Simulation summary

Ba3AlN3 in P63/m, neutral Ba vacancy, 42-atom cell
functional: GGA-PBEsol
remark: doubtful: the moment doesn't fit the electron count, so bands are partly filled on this k-mesh
M_tot per cell: 1.216 μ_B
highest spin moment of any atom: 0.225 μ_B

S4Se2TaW2, vanadium at the Ta position in a sheet, 1/5 substitution
functional: HSE06
remark: doubtful
M_tot per cell: 1 μ_B

AlCu4In3O8 in C2/m, neutral V_In (site 1 of 2), 32-atom simulation cell
functional: r2SCAN+D4
M_tot per cell: 3 μ_B
highest spin moment of any atom: 0.353 μ_B

AgPt2S4 in P2/m, As_S (next to 2 Ag and 2 Pt), 1/16 substitution
functional: rVV10
remark: doubtful: the moment doesn't fit the electron count, so bands are partly filled on this k-mesh
M_tot per cell: 0.816 μ_B
highest spin moment of any atom: 0.187 μ_B

Ca2LaO6Ta in R-3, Mo_Ta, 1/7 substitution
functional: GGA-PBEsol
M_tot per cell: 1 μ_B
highest spin moment of any atom: 0.515 μ_B

gamma2-Al8Mn5, Ir_Mn (next to 3 Al and 9 Mn), 1/10 substitution
functional: r²SCAN
remark: doubtful
M_tot per cell: 27.18 μ_B

Cs2IrO6Pd in P-3m1, neutral Pd_i, 30-atom simulation cell
functional: mTASK
remark: not the ground state
M_tot per cell: 8.995 μ_B
highest spin moment of any atom: 1.410 μ_B

Sc3CoIn2 in P4/mmm, neutral Co vacancy, 24-atom cell
functional: HISS
remark: doubtful
M_tot per cell: 0.288 μ_B

SrRu2O6 in P-31m, Cl substituting for O, 1 in 18
functional: r²SCAN
M_tot per cell: 5 μ_B

KCrS2 in R3m, neutral O interstitial, 28-atom cell
functional: r²SCAN
M_tot per cell: 21 μ_B
highest spin moment of any atom: 2.965 μ_B

gamma-Ge3N4, Na_Ge (6-fold site), 1/12 substitution
functional: GGA-PBEsol
remark: doubtful: the moment doesn't fit the electron count, so bands are partly filled on this k-mesh
M_tot per cell: 1.173 μ_B
highest spin moment of any atom: 0.305 μ_B

Mg2PdO4 in Imma, neutral Mg vacancy (4-fold site), 56-atom cell
functional: TASK
M_tot per cell: 1.937 μ_B
highest spin moment of any atom: 0.479 μ_B